A neutral N interstitial in SrRh2Ga2 (space group I4/mmm) (25-atom cell, from the pure elements) was studied in TM (remark: doubtful: it includes the strain energy of another functional's geometry), where its formation energy E_f equals 0.59 eV.
Within vdW-DF-C09, neutral antisite Cu on the Ni sublattice (Cu(Ni)) in LaNiCu2 (space group R3m) (32-site supercell, all Δμ = 0 relative to the elemental phases) (remark: doubtful: it includes the strain energy of another functional's geometry) is found to have a formation energy E_f of 0.06 eV.
A neutral Cl interstitial in ZnN6 (space group P1) (28-atom cell, Zn-rich) was studied in MACE-MPA-0+D3(BJ) (machine-learned potential), where its formation energy E_f equals -0.60 eV.
A neutral native P interstitial (P(i)) in TaNbMo5P7 (space group P3m1) (42-site supercell, all Δμ = 0 relative to the elemental phases) was studied in r2SCAN-L (remark: doubtful: it includes the strain energy of another functional's geometry), where its formation energy E_f equals 4.99 eV.
A neutral P vacancy (V(P)) in Y4AsPSe2 (space group P2/m) (32-site supercell, all Δμ = 0 relative to the elemental phases) was studied in HSE06 (remark: doubtful: it includes the strain energy of another functional's geometry), where its formation energy E_f equals 4.50 eV.
A neutral native S interstitial (S(i)) in SrSnS3 (space group Cmcm) (30-site supercell, all Δμ = 0 relative to the elemental phases) was studied in HSE06 (remark: doubtful: it includes the strain energy of another functional's geometry), where its formation energy E_f equals 1.51 eV.
A neutral Se vacancy (V(Se)) (site 1 of 5) in TaW3S3Se5 (space group Cm) (24-site supercell, all Δμ = 0 relative to the elemental phases) was studied in rVV10, where its formation energy E_f equals 3.03 eV.
Neutral antisite Cu on the Rh sublattice (Cu(Rh)) (site 1 of 3) in Rh3Ni3Cu2Al8 (space group P4/mmm) (32-site supercell, all Δμ = 0 relative to the elemental phases) was studied in AM05 (remark: doubtful: it includes the strain energy of another functional's geometry), where its formation energy E_f equals 1.40 eV.
A neutral Se vacancy (V(Se)) in Pb2Sn2SeTe3 (space group R-3m) (32-site supercell, all Δμ = 0 relative to the elemental phases) was studied in WC (remark: doubtful: it includes the strain energy of another functional's geometry), where its formation energy E_f equals 2.52 eV.
A neutral Pt vacancy in Li2PtF6 (space group P42/mnm) (36-atom cell, from the pure elements) was studied in SevenNet-0 (machine-learned potential) (remark: doubtful: the cell, or its vacuum, may be too small for this result), where its formation energy E_f equals 9.17 eV.
Within r2SCAN+D3(BJ)+SOC, a neutral Ga vacancy (V(Ga)) in Ga2AlSb3 (space group Cm) (36-site supercell, all Δμ = 0 relative to the elemental phases) (remark: doubtful: it includes the strain energy of another functional's geometry) is found to have a formation energy E_f of 2.49 eV.
Within PBEsol, a neutral Zn vacancy in HgZnSTe (space group I212121) (32-atom cell, from the pure elements) is found to have a formation energy E_f of 2.13 eV.
A neutral Pd vacancy (V(Pd)) (site 4 of 5) in WPd12In3 (space group P4/mmm) (32-site supercell, all Δμ = 0 relative to the elemental phases) was studied in HSE06 (remark: doubtful: it includes the strain energy of another functional's geometry), where its formation energy E_f equals 2.07 eV.
Within r2SCAN, a neutral Sb vacancy (next to 4 In) in In7GaAs6Sb2 (space group Pm) (32-atom cell, from the pure elements) is found to have a formation energy E_f of 2.38 eV.
A neutral native Y interstitial (Y(i)) in YCuIn5 (space group P4/mmm) (28-site supercell, all Δμ = 0 relative to the elemental phases) was studied in AM05 (remark: doubtful: it includes the strain energy of another functional's geometry), where its formation energy E_f equals -0.82 eV.
A neutral N vacancy (V(N)) (site 3 of 3) in B5N3P2 (space group R3m) (40-site supercell, all Δμ = 0 relative to the elemental phases) was studied in r2SCAN (remark: doubtful), where its formation energy E_f equals 3.46 eV.
A neutral C interstitial (C(i)) in BaMo6Te8 (space group R-3) (30-site supercell, all Δμ = 0 relative to the elemental phases) was studied in HSE06 (remark: doubtful: it includes the strain energy of another functional's geometry), where its formation energy E_f equals 2.65 eV.
Within HSE06, a neutral native Rb interstitial (Rb(i)) in Rb2CaZn2S4 (space group C2/m) (36-site supercell, all Δμ = 0 relative to the elemental phases) (remark: doubtful: it includes the strain energy of another functional's geometry) is found to have a formation energy E_f of 2.95 eV.
Within PBEsol, neutral antisite Ga on the Se sublattice (Ga(Se)) (site 2 of 2) in Y4GaTeSe2 (space group P2/m) (32-site supercell, all Δμ = 0 relative to the elemental phases) is found to have a formation energy E_f of 2.54 eV.
Within optB86b-vdW, a neutral Sn vacancy (V(Sn)) in Ni2SnSb (space group P-6m2) (32-site supercell, all Δμ = 0 relative to the elemental phases) (remark: doubtful: it includes the strain energy of another functional's geometry) is found to have a formation energy E_f of 2.67 eV.
A neutral native S interstitial (S(i)) in Cd6SSe2Te3 (space group Pmm2) (24-site supercell, all Δμ = 0 relative to the elemental phases) was studied in LDA (remark: doubtful: it includes the strain energy of another functional's geometry), where its formation energy E_f equals 0.24 eV.
Neutral antisite Co on the Al sublattice (Co(Al)) (site 3 of 3) in Co4PtAl5 (space group P4/mmm) (40-site supercell, all Δμ = 0 relative to the elemental phases) was studied in r2SCAN, where its formation energy E_f equals 1.34 eV.
Within LDA, a neutral Ga vacancy (V(Ga)) in LaY2Ga6 (space group P-31m) (27-site supercell, all Δμ = 0 relative to the elemental phases) (remark: doubtful: it includes the strain energy of another functional's geometry) is found to have a formation energy E_f of 2.25 eV.
A neutral Zn vacancy (site 1 of 2) in SnZnO2 (space group P-1) (32-atom cell, from the pure elements) was studied in PET-OMAD-S (machine-learned potential), where its formation energy E_f equals 2.13 eV.
Within SevenNet-0 (machine-learned potential), neutral antisite Mg on the Ag sublattice (Mg(Ag)) in Mg8YAg4 (space group C2/m) (26-site supercell, all Δμ = 0 relative to the elemental phases) is found to have a formation energy E_f of 0.53 eV.
A neutral O vacancy (site 2 of 6) in Cd3InAlO6 (space group R3m) (33-atom cell, from the pure elements) was studied in PBEsol, where its formation energy E_f equals 2.27 eV.
Neutral antisite Zn on the Nb sublattice (Zn(Nb)) in TiNbPdZn (space group P4mm) (32-site supercell, all Δμ = 0 relative to the elemental phases) was studied in r2SCAN, where its formation energy E_f equals 0.03 eV.
A neutral Li interstitial (Li(i)) in Sc2CrSbO8 (space group Cmmm) (24-site supercell, all Δμ = 0 relative to the elemental phases) was studied in PBEsol, where its formation energy E_f equals -2.84 eV.
Within vdW-DF-cx, neutral antisite Sb on the Al sublattice (Sb(Al)) (next to 2 P and 2 Sb) in Al5PSb4 (space group Imm2) (70-site supercell, all Δμ = 0 relative to the elemental phases) (remark: doubtful: it includes the strain energy of another functional's geometry) is found to have a formation energy E_f of 1.30 eV.
Within r2SCAN, neutral antisite Ga on the Cu sublattice (Ga(Cu)) (next to 7 Cu, 4 Ga and 1 Ge) in Cu4GaGe (space group C2/m) (24-site supercell, all Δμ = 0 relative to the elemental phases) is found to have a formation energy E_f of 0.50 eV.
Within r2SCAN, a neutral Cl vacancy (V(Cl)) (site 1 of 2) in KNaSn2Cl6 (space group R3) (30-site supercell, all Δμ = 0 relative to the elemental phases) is found to have a formation energy E_f of 3.27 eV.
A neutral Ni vacancy (V(Ni)) (site 4 of 4) in Mn2PtNi9 (space group Cmmm) (24-site supercell, all Δμ = 0 relative to the elemental phases) was studied in r2SCAN (remark: doubtful: it includes the strain energy of another functional's geometry), where its formation energy E_f equals 1.37 eV.